compound & symmetry & system & theory & result & measured \\
\hline
hexagonal Th₂Mn₁₂P₇ & P-6 & - & r²SCAN & mass per unit volume 7.28 g/cm3; decomposition energy (negative if stable) 7 meV atom⁻¹; cohesive energy per atom 4.26 eV atom⁻¹; DOS(E_F) 0.52 per eV per atom & - \\
monoclinic WIn₃₁Sn₁₆S₁₆ & P2 & - & r2SCAN+rVV10 & mass per unit volume 5.28 g/cm3; decomposition energy (negative if stable) 132 meV atom⁻¹; cohesive energy per atom 3.28 eV atom⁻¹; DOS(E_F) 0.01 per eV per atom & - \\
CrB-type ZrSi & - & - & GGA-PBEsol & mass per unit volume 5.75 g/cm3; decomposition energy (negative if stable) -100 meV atom⁻¹; DOS(E_F) 0.25 per eV per atom & ZrSi (phase not stated): density 5.56 g/cm³ (X-ray) \\
cubic HgIn₄Te₃ & P-43m & - & r2SCAN+rVV10 & mass per unit volume 5.78 g/cm3; decomposition energy (negative if stable) 127 meV atom⁻¹; cohesive energy per atom 2.56 eV atom⁻¹; DOS(E_F) 0.01 per eV per atom & - \\
triclinic Ga₇Ti₈AsF₄₈ & P-1 & - & r2SCAN+U & mass per unit volume 3.80 g/cm3; decomposition energy (negative if stable) 28 meV atom⁻¹ & - \\
trigonal Hf₁₅Ti₁₆MnAl₁₆ & P-3m1 & spin polarisation off & r²SCAN & mass per unit volume 7.63 g/cm3; cohesive energy per atom 5.13 eV atom⁻¹; DOS(E_F) 0.872 per eV per atom & - \\
skutterudite RuSb₃ & - & - & r²SCAN & mass per unit volume 7.63 g/cm3; decomposition energy (negative if stable) 69 meV atom⁻¹; cohesive energy per atom 3.63 eV atom⁻¹; DOS(E_F) 1.04 per eV per atom & - \\
monoclinic RbAuSeS₂ & C2/c & - & r²SCAN & mass per unit volume 4.83 g/cm3; decomposition energy (negative if stable) 24 meV atom⁻¹; cohesive energy per atom 3.05 eV atom⁻¹ & - \\
tetragonal MnPt₄ & I4/m & - & r²SCAN & mass per unit volume 18.35 g/cm3; decomposition energy (negative if stable) 68 meV atom⁻¹; cohesive energy per atom 5.54 eV atom⁻¹; DOS(E_F) 1.09 per eV per atom & - \\
parakeldyshite (Na2ZrSi2O7) & P-1 & - & r²SCAN & mass per unit volume 3.40 g/cm3; decomposition energy (negative if stable) -8 meV atom⁻¹; cohesive energy per atom 6.09 eV atom⁻¹ & density 3.4 g/cm³ (parakeldyshite, synthetic, calculated from X-ray cell) \\
monoclinic Hg₇Cd₂₄PtTe₃₂ & P2 & - & r2SCAN+rVV10 & mass per unit volume 6.33 g/cm3; decomposition energy (negative if stable) 38 meV atom⁻¹; cohesive energy per atom 2.33 eV atom⁻¹; DOS(E_F) 0.00 per eV per atom & - \\
trigonal BiSiTe₃ & P-31m & - & r2SCAN+rVV10 & mass per unit volume 6.12 g/cm3; decomposition energy (negative if stable) -38 meV atom⁻¹; cohesive energy per atom 3.19 eV atom⁻¹ & - \\
tetragonal ThGeO₄ & I4₁/a & - & r²SCAN & mass per unit volume 7.99 g/cm3; decomposition energy (negative if stable) -8 meV atom⁻¹; cohesive energy per atom 6.54 eV atom⁻¹ & density 8.05 g/cm³ (scheelite (α), X-ray density) \\
Zr16FeSi7 & I422 & - & r²SCAN & mass per unit volume 6.10 g/cm3; decomposition energy (negative if stable) 34 meV atom⁻¹; cohesive energy per atom 6.05 eV atom⁻¹; DOS(E_F) 0.66 per eV per atom & - \\
tetragonal Nb₄NiBi₂ & I4/mcm & - & r²SCAN & mass per unit volume 10.12 g/cm3; cohesive energy per atom 5.07 eV atom⁻¹; DOS(E_F) 0.88 per eV per atom & - \\
orthorhombic FeIn₈V₇O₃₂ & Fmm2 & - & r²SCAN & mass per unit volume 4.72 g/cm3; decomposition energy (negative if stable) 27 meV atom⁻¹; cohesive energy per atom 5.23 eV atom⁻¹ & - \\
tetragonal LaC & I4/mmm & - & r²SCAN & mass per unit volume 6.12 g/cm3; cohesive energy per atom 5.53 eV atom⁻¹; DOS(E_F) 0.671 per eV per atom & - \\
NaBa3BiO6 & R-3c & - & r²SCAN & mass per unit volume 6.45 g/cm3; decomposition energy (negative if stable) -104 meV atom⁻¹; cohesive energy per atom 4.70 eV atom⁻¹ & - \\
orthorhombic Y₂Rh₂In & Immm & - & r²SCAN & mass per unit volume 7.79 g/cm3; decomposition energy (negative if stable) 9 meV atom⁻¹; cohesive energy per atom 5.15 eV atom⁻¹; DOS(E_F) 0.56 per eV per atom & - \\
rhombohedral Pr₄Te₃Se & R-3m & - & r²SCAN & mass per unit volume 6.74 g/cm3; decomposition energy (negative if stable) 9 meV atom⁻¹; DOS(E_F) 0.45 per eV per atom & - \\
trigonal Pt₃Bi₄Te₂ & P31m & - & optB86b-vdW & mass per unit volume 11.65 g/cm3; decomposition energy (negative if stable) 19 meV atom⁻¹; DOS(E_F) 0.42 per eV per atom & - \\
cubic Ba₂ScIrO₆ & Fm-3m & - & r²SCAN & mass per unit volume 7.47 g/cm3; decomposition energy (negative if stable) -76 meV atom⁻¹; cohesive energy per atom 5.87 eV atom⁻¹; DOS(E_F) 0.28 per eV per atom & - \\
hexagonal Hf₂Ge & P-62m & - & r²SCAN & mass per unit volume 12.25 g/cm3; decomposition energy (negative if stable) 45 meV atom⁻¹; cohesive energy per atom 6.21 eV atom⁻¹; DOS(E_F) 0.34 per eV per atom & - \\
tetragonal TbCo₂Ge₂ & I4/mmm & - & r²SCAN & mass per unit volume 8.87 g/cm3; decomposition energy (negative if stable) -63 meV atom⁻¹; DOS(E_F) 0.49 per eV per atom & - \\
Ruddlesden-Popper Sr2TiO4 & I4/mmm & no spin & r²SCAN & mass per unit volume 5.01 g/cm3; cohesive energy per atom 6.15 eV atom⁻¹ & Sr2TiO4 (I4/mmm): density 4.7 g/cm³ \\
hexagonal Ti₆ZnSb & P-6m2 & spin polarisation off & r²SCAN & mass per unit volume 5.82 g/cm3; cohesive energy per atom 4.27 eV atom⁻¹; DOS(E_F) 0.758 per eV per atom & - \\
1T-PtTe₂ & - & - & r2SCAN+rVV10 & mass per unit volume 9.97 g/cm3; decomposition energy (negative if stable) -80 meV atom⁻¹; cohesive energy per atom 4.14 eV atom⁻¹; DOS(E_F) 0.40 per eV per atom & density 10.16 g/cm³ (moncheite) \\
CaRu2Al2B & P4/mmm & - & r²SCAN & mass per unit volume 5.26 g/cm3; decomposition energy (negative if stable) 38 meV atom⁻¹; cohesive energy per atom 5.22 eV atom⁻¹; DOS(E_F) 0.36 per eV per atom & - \\
orthorhombic BaAl₂Se₄ & Cccm & - & r²SCAN & mass per unit volume 4.11 g/cm3; decomposition energy (negative if stable) -64 meV atom⁻¹; cohesive energy per atom 4.29 eV atom⁻¹ & BaAl2Se4 (P4/nnc): density 4.18 g/cm³ (directly measured density) \\
pyrochlore Lu₂Ru₂O₇ & - & - & r²SCAN & mass per unit volume 8.69 g/cm3; decomposition energy (negative if stable) -16 meV atom⁻¹; cohesive energy per atom 6.16 eV atom⁻¹ & - \\
orthorhombic Sc₃HfTa₂N₆ & Cmcm & - & r²SCAN & mass per unit volume 9.60 g/cm3; decomposition energy (negative if stable) 37 meV atom⁻¹; cohesive energy per atom 7.16 eV atom⁻¹; DOS(E_F) 0.21 per eV per atom & - \\
CaAl2Si2-type BaCd₂As₂ & P-3m1 & - & r²SCAN & mass per unit volume 6.15 g/cm3; decomposition energy (negative if stable) -86 meV atom⁻¹; cohesive energy per atom 2.79 eV atom⁻¹ & - \\